Computed values

I6In2NaTi (space group P1)
functional: r2SCAN+U+rVV10
magnetization M: 0.10 μ_B/atom

Mn5O8 (space group R-3m)
functional: r2SCAN+U
magnetization M: 0.69 μ_B/atom

BIr2MgNi (space group P4/mmm)
functional: r²SCAN
magnetization M: 0.19 μ_B/atom

ClKO3Pu (space group Cmcm)
functional: r2SCAN+U
magnetization M: 0.33 μ_B/atom

CoRh2Zr3 (space group Cmmm)
functional: r²SCAN
magnetization M: 0.00 μ_B/atom

Ir2NiSe4 (space group Fd-3m)
functional: r²SCAN
magnetization M: 0.00 μ_B/atom

ZrTiZn17 (space group R3m)
functional: r²SCAN
magnetization M: 0.00 μ_B/atom

AgGdRaTe3 (space group Cmcm)
functional: r2SCAN+rVV10
magnetization M: 0.00 μ_B/atom

Ge2IrLaNi (space group I-4m2)
functional: r²SCAN
magnetization M: 0.16 μ_B/atom

Ca2Na3Te6U (space group C2/m)
functional: r2SCAN+rVV10
magnetization M: 0.00 μ_B/atom

LuCuO3 (space group Pnma)
functional: r²SCAN
magnetization M: 0.00 μ_B/atom

Ba5Ga6 (space group Cmmm)
functional: r²SCAN
magnetization M: 0.00 μ_B/atom

Ca8MgZn2 (space group C2/m)
functional: r²SCAN
magnetization M: 0.01 μ_B/atom

FePt5Rh4 (space group Pmmm)
functional: r²SCAN
magnetization M: 0.70 μ_B/atom

As2Ba2Mn2O (space group C2/m)
functional: r²SCAN
magnetization M: 0.00 μ_B/atom

Br4CeNa (space group C2/m)
functional: r2SCAN+rVV10
magnetization M: 0.17 μ_B/atom